Simulation summary

We ran r²SCAN+rVV10 on HgPdEr₄ (F-43m) and found that its bulk modulus is 72 GPa.
We ran r2SCAN on ZnAu₇ (Fm-3m) and found that its bulk modulus is 149 GPa.
We ran r²SCAN+U on Ni₅O₈ (R-3m) and found that its bulk modulus is 131 GPa.
When Sr2Zn2In (C2/c) is calculated with r2SCAN, the bulk modulus is 36 GPa.
When Ga₃In₂₈SbO₄₈ (P-1) is calculated with r2SCAN, the bulk modulus is 169 GPa.
We ran r2SCAN on Fe₅Ti (F-43m) and found that its bulk modulus is 160 GPa.
We ran r²SCAN+rVV10 on C₆O₃N₆ (P6₃/m) and found that its bulk modulus is 13 GPa.
We ran r2SCAN on Sr3P3N7 (P2/c) and found that its bulk modulus is 104 GPa.
When Ag₄TeSe₂ (P1) is calculated with r²SCAN+rVV10, the bulk modulus is 51 GPa.
We ran r2SCAN on CaRh₆GeBi₃ (P-6m2) and found that its bulk modulus is 144 GPa.
We ran r²SCAN+rVV10 on GaDy (Cmcm) and found that its bulk modulus is 76 GPa.
When Sc₉O₅Te₅ (P4/n) is calculated with r²SCAN+rVV10, the bulk modulus is 87 GPa.